Simulation summary

* monoclinic Ga4Al3As7 in C2, neutral interstitial O atom, supercell size: 28 atoms: PBEsol largest shift of a host atom 0.744 Å
* orthorhombic La3GeSe2 in Immm, neutral Se interstitial, supercell size: 30 atoms: r²SCAN largest shift of a host atom 0.280 Å
* Ba3SrAu4 in Im-3m, neutral N interstitial, 32-atom cell: r²SCAN largest shift of a host atom 0.304 Å
* trigonal CsKSeF6 in P312, neutral Cs interstitial, supercell size: 27 atoms: r²SCAN (remark: doubtful) largest shift of a host atom 0.677 Å
* pyrite-type platinum diphosphide in Pa-3, neutral interstitial H atom, supercell size: 24 atoms: r²SCAN largest shift of a host atom 0.458 Å
* Sc2CrSbO8 in Cmmm, neutral Li interstitial, 24-atom cell: r²SCAN largest shift of a host atom 0.125 Å
* monoclinic CuP2 (copper diphosphide) in P2_1/c, neutral interstitial H atom, supercell size: 24 atoms: PBEsol largest shift of a host atom 0.325 Å
* tetragonal Ba3InSe4Cl in I4/mcm, neutral In interstitial, supercell size: 36 atoms: r²SCAN largest shift of a host atom 3.363 Å
* monoclinic Ga2Al5As7 in Cm, neutral As interstitial, supercell size: 42 atoms: r²SCAN largest shift of a host atom 0.921 Å
* orthorhombic Ba3Ti2PbO9 in Amm2, neutral O interstitial, supercell size: 30 atoms: r²SCAN largest shift of a host atom 0.796 Å
* tetragonal La2RhNi3Si4 in P-4m2, neutral interstitial O atom, supercell size: 30 atoms: r²SCAN largest shift of a host atom 0.558 Å
* hexagonal Hf3GaN2 in P6_3/mmc, neutral interstitial C atom, supercell size: 48 atoms: r²SCAN largest shift of a host atom 0.103 Å
* tetragonal VCuAl in I4mm, neutral interstitial H atom, supercell size: 27 atoms: r²SCAN largest shift of a host atom 0.114 Å
* trigonal RbLiPdF6 in P312, neutral interstitial H atom, supercell size: 27 atoms: HSE06 largest shift of a host atom 0.631 Å
* tetragonal Cs2PtH4 in P4_2/mnm, neutral Pt interstitial, supercell size: 28 atoms: r²SCAN largest shift of a host atom 0.576 Å
* orthorhombic InAl4PAs4 in Imm2, neutral interstitial H atom, supercell size: 50 atoms: r²SCAN largest shift of a host atom 0.688 Å
* trigonal Zr3Co2Cu3 in P31m, neutral interstitial C atom, supercell size: 24 atoms: r²SCAN largest shift of a host atom 0.118 Å
* trigonal Pt5S4Se6 in P-3m1, neutral Pt interstitial, supercell size: 60 atoms: r2SCAN+D3(BJ) largest shift of a host atom 0.265 Å
* UAs in Fm-3m, neutral U interstitial, 32-atom cell: PBEsol largest shift of a host atom 0.254 Å
* tetragonal Au2CuSnTe4 in I-42m, neutral interstitial H atom, supercell size: 32 atoms: PBEsol largest shift of a host atom 0.212 Å
* tetragonal ScInN2 in P-4m2, neutral interstitial F atom, supercell size: 32 atoms: r²SCAN largest shift of a host atom 0.153 Å
* cubic V6RhPd in Pm-3, neutral interstitial C atom, supercell size: 32 atoms: r²SCAN largest shift of a host atom 0.406 Å
* cubic perovskite barium tin oxide, neutral interstitial Cu atom, supercell size: 40 atoms: r²SCAN largest shift of a host atom 0.383 Å
* monoclinic Cd2Zn2SeTe3 in Pm, neutral interstitial O atom, supercell size: 32 atoms: r²SCAN largest shift of a host atom 0.559 Å